crystal & case & method & result \\
\hline
wurtzite AlN with Be on 16.7% of the cation sites and Si on 16.7% of the cation sites & stress-free, one quasi-random Al32Be8Si8N48 cell & r2SCAN+rVV10 & mean Bader charge of Al 2.50 e; mean Bader charge of Be 1.73 e; mean Bader charge of Si 3.16 e; mean Bader charge of N -2.48 e \\
polar orthorhombic (Pca21) HfO2 with Al on 6.25% of the cation sites and compensating vacancies on 1.56% of the O sites & (001) film at -3% biaxial strain, one quasi-random Hf30Al2O63 cell & r2SCAN+rVV10 & mean Bader charge of Al 2.60 e; mean Bader charge of Hf 2.72 e; mean Bader charge of O -1.38 e \\